First-principles data

Task: estimate the ωB97M(2)//PBE0-D3(BJ) result for the gas-phase reaction Ga(hfac) → Ga + hfac (hfac: hexafluoroacetylacetonato) (remark: not checked against measurements).
Answer: bond dissociation enthalpy at 298 K 448.9 kJ/mol

Task: estimate the transition-state theory on r²SCAN+rVV10 result for the reaction [C4H8O]H* + HfCl4 → [C4H8O]HfCl3* + HCl at a full inhibitor layer of butanal (bound by butanal + H* → C4H9O*; 3.0 per nm²), less one molecule per cell, on monoclinic ZrO2(-111), hydroxylated (4.5 bridging OH per nm²) (1.33 nm² surface unit cell, gas-phase pressure of 10 Pa) (remark: not checked against measurements; an unconfirmed saddle; with estimated vibrations).
Answer: log10 of the prefactor of the reaction from the adsorbed state in s⁻¹ (250 °C) 13.1 and log10 of the rate constant of the reaction from the adsorbed state in s⁻¹ (250 °C) -10.1

Task: estimate the r²SCAN ΔSCF on r²SCAN+rVV10 geometries result for a C atom (bonded to 2 H and 2 C; the lower in binding energy of 2 such) of intact adsorbed BuSH on dehydrated amorphous SiO2 surface exposing strained silicon atoms and bearing 1.4 free OH groups per square nanometer (coverage 0.69 × 10¹⁴ cm⁻²) (remark: not checked against measurements; one small patch, and a learned potential made the glass; the surface is metastable, as it has a lower form).
Answer: core-level C 1s binding-energy shift (relative to C bonded to 2 H and 2 C in gaseous BuSH, 1.52 and 1.53 Å from its heavy neighbours) 0.04 eV, initial-state part of the C 1s shift (relative to C bonded to 2 H and 2 C in gaseous BuSH, 1.52 and 1.53 Å from its heavy neighbours) 0.80 eV and final-state (screening) part of the C 1s shift (relative to C bonded to 2 H and 2 C in gaseous BuSH, 1.52 and 1.53 Å from its heavy neighbours) -0.76 eV

Task: estimate the optB88-vdW//rev-vdW-DF2 result for the reaction AlH(CH3)2F* → Al(CH3)2F* + H* on Al-terminated Al3Ta(110) (remark: this method puts whole depositions too far uphill).
Answer: reaction energy (each species adsorbed separately) 0.37 eV

Q: What does DFT (r2SCAN) give for the Σ29(423)[11-2] symmetric tilt GB in fcc Al (remark: not checked against measurements)?
A: The work of separation is 1.51 J/m².

Task: estimate the RPBE result for GB diffusion of C in bcc Nb (along the Σ5(310)[001] STGB) (remark: the same calculation in r2SCAN missed its lab check).
Answer: activation energy including any defect formation (along [001]) 1.36 eV, activation energy including any defect formation (along [1-30]) 1.36 eV, activation energy in the easiest direction minus the bulk's 0.01 eV and activation energy in the easiest direction minus the bulk's, plus the segregation energy -0.99 eV

Q: What does binary-encounter-Bethe (BEB) theory on Hartree-Fock orbitals with an ωB97M-V threshold give for gaseous GeMe2(CF3) (name: dimethyl(trifluoromethyl)germanium) (remark: not checked against measurements)?
A: The electron-impact ionization rate coefficient (Maxwellian electrons, kT = 2 eV) is 3.1e-16 m³/s, the electron-impact ionization rate coefficient (Maxwellian electrons, kT = 3 eV) is 2.1e-15 m³/s, the electron-impact ionization rate coefficient (Maxwellian electrons, kT = 5 eV) is 1.3e-14 m³/s and the electron-impact ionization rate coefficient (Maxwellian electrons, kT = 10 eV) is 7.5e-14 m³/s.

Q: What does a collision-limit estimate on ωB97M-V//PBE0-D3(BJ) with Lindemann falloff give for the gas-phase reaction SiF(CH3)3 → SiF(CH2)(CH3)2 + H (remark: not checked against measurements)?
A: The log10 of an upper bound on the rate constant in s⁻¹ (300 °C, in 100 Pa of N2) is -21.2.